Calculated properties

We ran HSE06 on r²SCAN geometries on an In atom (bonded to 6 O; 3.78 Å from the defect) at an O vacancy (charge +2; the missing O was bonded to 2 In and 1 Ga; nearest metals In at 2.1 Å, Ga at 2.5 Å, In at 2.6 Å, In at 3.2 Å and In at 3.3 Å) in amorphous indium gallium oxide with an atomic In:Ga ratio of 1:1 (remark: such values missed their lab check, which had only other elements; a learned potential made the glass; includes a lasting rearrangement of the glass) and found that its quadrupole coupling C_Q of ¹¹⁵In is 191 MHz. We ran HSE06 on r²SCAN geometries on an In atom (bonded to 5 O; 3.73 Å from the defect) at interstitial H (charge -1; as a hydroxyl; nearest metals Zn at 2.4 Å, Ga at 2.4 Å, Zn at 2.5 Å, In at 2.7 Å and In at 2.8 Å) in amorphous InGaZnO4 (remark: such values missed their lab check, which had only other elements; a learned potential made the glass; metals trap two of the electrons, and in HSE06 such forms are almost never as stable as charge +1) and found that its quadrupole coupling C_Q of ¹¹⁵In is -327 MHz. We ran LAK on r²SCAN geometries on an In atom (bonded to 5 O at 2.02 to 2.25 Å) in In-Ga-Zn oxide (amorphous, 3:1:2 metal atomic ratio) (quenched sample no. 4, free of defects) (remark: such values missed their lab check, which had only other elements; a learned potential made the glass) and found that its quadrupole coupling C_Q of ¹¹⁵In is -207 MHz. When an In atom (bonded to 5 O and 1 H; to 6 O without the defect; 2.12 Å from the defect) at an O vacancy holding one H (charge +1; as H on metal; the missing O was bonded to 2 In and 1 Zn; nearest metals Zn at 1.9 Å, In at 1.9 Å, In at 2.1 Å, Zn at 3.4 Å and Zn at 3.5 Å) in amorphous indium zinc oxide with an atomic In:Zn ratio of 1:1 is calculated with HSE06 on r²SCAN geometries (remark: such values missed their lab check, which had only other elements; a learned potential made the glass), the quadrupole coupling C_Q of ¹¹⁵In is 273 MHz. When an In atom (with a share of the trapped electrons; neighbours O at 2.14, 2.18, 2.33 and 2.60 Å; nearest metal In at 2.81 Å; 4.12 Å from the defect) at interstitial H (charge -1; as a hydroxyl; nearest metals Zn at 2.3 Å, Zn at 2.4 Å, In at 2.5 Å, In at 2.7 Å and In at 3.3 Å) in In-Ga-Zn oxide (amorphous, 2:1:2 metal atomic ratio) is calculated with HSE06 on r²SCAN geometries (remark: such values missed their lab check, which had only other elements; a learned potential made the glass; metals trap two of the electrons, and in HSE06 such forms are almost never as stable as charge +1; includes a lasting rearrangement of the glass), the quadrupole coupling C_Q of ¹¹⁵In is -337 MHz and the field-gradient asymmetry η is 0.56. We ran r²SCAN on an In atom (bonded to 6 O; 2.79 Å from the defect) at interstitial H (charge +1; as a hydroxyl; nearest metals In at 2.4 Å, In at 2.4 Å, In at 2.8 Å, In at 2.9 Å and In at 3.3 Å) in amorphous-phase In₂O₃ (remark: such values missed their lab check, which had only other elements; a learned potential made the glass) and found that its quadrupole coupling C_Q of ¹¹⁵In is -135 MHz and its field-gradient asymmetry η is 0.71. When an In atom (bonded to 5 O at 2.04 to 2.24 Å) in In-Ga-Zn oxide (amorphous, 5:1:6 metal atomic ratio) (quenched sample no. 3, free of defects) is calculated with r²SCAN (remark: such values missed their lab check, which had only other elements; a learned potential made the glass), the quadrupole coupling C_Q of ¹¹⁵In is -145 MHz and the field-gradient asymmetry η is 0.76. We ran r²SCAN with semicore states on an In atom (bonded to 5 O at 2.10 to 2.20 Å) in In-Ga-Zn oxide (amorphous, 3:1:1 metal atomic ratio) (quenched sample no. 2, free of defects) (remark: such values missed their lab check, which had only other elements; a learned potential made the glass) and found that its quadrupole coupling C_Q of ¹¹⁵In is -232 MHz. When an In atom (bonded to 6 O; 3.46 Å from the defect) at interstitial H (charge -1; as a hydroxyl; nearest metals Ga at 2.4 Å, Ga at 2.5 Å, In at 2.7 Å, Ga at 2.8 Å and In at 3.0 Å) in amorphous In-Ga oxide (In:Ga = 3:1) is calculated with r²SCAN (remark: such values missed their lab check, which had only other elements; a learned potential made the glass; it may ionize in a larger cell; metals trap two of the electrons, and in HSE06 such forms are almost never as stable as charge +1; includes a lasting rearrangement of the glass), the quadrupole coupling C_Q of ¹¹⁵In is 118 MHz and the field-gradient asymmetry η is 0.54. We ran LAK on r²SCAN geometries on an In atom (bonded to 6 O; 2.39 Å from the defect) at an O vacancy (charge +2; the missing O was bonded to 2 In and 1 Ga; nearest metals Ga at 2.1 Å, In at 2.4 Å, In at 2.7 Å, Ga at 3.0 Å and Ga at 3.4 Å) in amorphous indium gallium oxide with an atomic In:Ga ratio of 1:2 (remark: such values missed their lab check, which had only other elements; a learned potential made the glass) and found that its quadrupole coupling C_Q of ¹¹⁵In is -190 MHz. We ran LAK on r²SCAN geometries on an In atom (bonded to 5 O; to 6 O without the defect; 3.35 Å from the defect) at interstitial H (charge +1; as a hydroxyl; nearest metals Ga at 2.5 Å, Zn at 2.5 Å, In at 3.0 Å, Ga at 3.4 Å and In at 3.4 Å) in In-Ga-Zn oxide (amorphous, 1:4:1 metal atomic ratio) (remark: such values missed their lab check, which had only other elements; a learned potential made the glass) and found that its quadrupole coupling C_Q of ¹¹⁵In is 338 MHz. When an In atom (bonded to 5 O at 2.05 to 2.24 Å) in amorphous In-Ga-Zn oxide (In:Ga:Zn = 1:2:1) (defect-free, quenched sample 2) is calculated with HSE06 on r²SCAN geometries (remark: such values missed their lab check, which had only other elements; a learned potential made the glass), the quadrupole coupling C_Q of ¹¹⁵In is 274 MHz. We ran LAK on r²SCAN geometries on an In atom (bonded to 6 O; 3.82 Å from the defect) at an O vacancy holding two H (charge +2; as one H on metal and a hydroxyl; the missing O was bonded to 1 In and 2 Zn; nearest metals Zn at 1.9 Å, In at 2.2 Å, Zn at 2.4 Å, In at 3.1 Å and Zn at 3.6 Å) in In-Ga-Zn oxide (amorphous, 2:1:3 metal atomic ratio) (remark: such values missed their lab check, which had only other elements; a learned potential made the glass) and found that its quadrupole coupling C_Q of ¹¹⁵In is -76 MHz. We ran HSE06 on r²SCAN geometries on an In atom (bonded to 6 O; 3.16 Å from the defect) at interstitial H (charge -1; as H on metal; nearest metals Zn at 1.7 Å, In at 1.8 Å, Zn at 3.0 Å, In at 3.2 Å and In at 3.3 Å) in amorphous In-Zn oxide (In:Zn = 2:1) (remark: such values missed their lab check, which had only other elements; a learned potential made the glass; usually not the lowest form at this charge; the sign means little, as η is near 1) and found that its quadrupole coupling C_Q of ¹¹⁵In is 183 MHz. When an In atom (bonded to 6 O; 3.95 Å from the defect) at an O vacancy holding one H (charge +1; as H on metal; the missing O was bonded to 2 Ga and 1 Zn; nearest metals Ga at 1.8 Å, Zn at 1.9 Å, Ga at 2.6 Å, Ga at 2.7 Å and Ga at 3.7 Å) in In-Ga-Zn oxide (amorphous, 2:1:1 metal atomic ratio) is calculated with HSE06 on r²SCAN geometries (remark: such values missed their lab check, which had only other elements; a learned potential made the glass), the quadrupole coupling C_Q of ¹¹⁵In is -139 MHz. When an In atom (bonded to 6 O; to 5 O without the defect; 2.65 Å from the defect) at interstitial H (charge +1; as a hydroxyl; nearest metals In at 2.5 Å, In at 2.7 Å, In at 2.8 Å, In at 2.8 Å and In at 2.9 Å) in amorphous indium zinc oxide with an atomic In:Zn ratio of 5:1 is calculated with r²SCAN (remark: such values missed their lab check, which had only other elements; a learned potential made the glass), the quadrupole coupling C_Q of ¹¹⁵In is -294 MHz and the field-gradient asymmetry η is 0.44. When an In atom (bonded to 6 O; 3.23 Å from the defect) at interstitial H (charge -1; as H on metal; nearest metals Zn at 1.8 Å, In at 1.8 Å, Ga at 2.5 Å, Ga at 3.1 Å and In at 3.2 Å) in amorphous In-Ga-Zn oxide (In:Ga:Zn = 2:2:1) is calculated with r²SCAN (remark: such values missed their lab check, which had only other elements; a learned potential made the glass; usually not the lowest form at this charge), the quadrupole coupling C_Q of ¹¹⁵In is -377 MHz and the field-gradient asymmetry η is 0.73. When an In atom (bonded to 6 O at 2.09 to 2.40 Å) in amorphous In-Ga-Zn oxide (In:Ga:Zn = 4:1:1) (defect-free, quenched sample 4) is calculated with r²SCAN (remark: such values missed their lab check, which had only other elements; a learned potential made the glass), the quadrupole coupling C_Q of ¹¹⁵In is -212 MHz and the field-gradient asymmetry η is 0.65. We ran HSE06 on r²SCAN geometries on an In atom (bonded to 5 O; 2.09 Å from the defect) at an O vacancy (charge +2; the missing O was bonded to 4 In; nearest metals In at 2.1 Å, In at 2.3 Å, In at 2.7 Å, In at 2.9 Å and In at 3.2 Å) in amorphous In-Ga-Zn oxide (In:Ga:Zn = 10:1:1) (remark: such values missed their lab check, which had only other elements; a learned potential made the glass) and found that its quadrupole coupling C_Q of ¹¹⁵In is 312 MHz. When an In atom (bonded to 5 O; 3.81 Å from the defect) at an O vacancy holding one H (charge +1; as H on metal; the missing O was bonded to 3 In and 1 Zn; nearest metals In at 2.1 Å, In at 2.3 Å, Zn at 2.4 Å, In at 2.7 Å and Zn at 3.1 Å) in In-Ga-Zn oxide (amorphous, 4:2:3 metal atomic ratio) is calculated with LAK on r²SCAN geometries (remark: such values missed their lab check, which had only other elements; a learned potential made the glass), the quadrupole coupling C_Q of ¹¹⁵In is -174 MHz. When an In atom (bonded to 6 O; 3.90 Å from the defect) at interstitial H (charge -1; as H on metal; nearest metals Zn at 1.7 Å, In at 2.0 Å, In at 3.0 Å, Zn at 3.1 Å and In at 3.5 Å) in In-Ga-Zn oxide (amorphous, 5:1:3 metal atomic ratio) is calculated with r²SCAN (remark: such values missed their lab check, which had only other elements; a learned potential made the glass; usually not the lowest form at this charge), the quadrupole coupling C_Q of ¹¹⁵In is -102 MHz and the field-gradient asymmetry η is 0.77. When an In atom (bonded to 5 O; 2.87 Å from the defect) at an O vacancy holding one H (charge -1; as H on metal; the missing O was bonded to 2 In and 1 Ga; nearest metals In at 1.4 Å, In at 1.9 Å, Ga at 2.2 Å, In at 3.4 Å and In at 3.4 Å) in amorphous indium gallium oxide with an atomic In:Ga ratio of 2:1 is calculated with HSE06 on r²SCAN geometries (remark: such values missed their lab check, which had only other elements; a learned potential made the glass; metals trap two of the electrons, and in HSE06 such forms are almost never as stable as charge +1), the quadrupole coupling C_Q of ¹¹⁵In is 304 MHz. When an In atom (bonded to 5 O at 2.04 to 2.54 Å) in In-Ga-Zn oxide (amorphous, 1:3:2 metal atomic ratio) (quenched sample no. 4, free of defects) is calculated with r²SCAN with semicore states (remark: such values missed their lab check, which had only other elements; a learned potential made the glass), the quadrupole coupling C_Q of ¹¹⁵In is -237 MHz.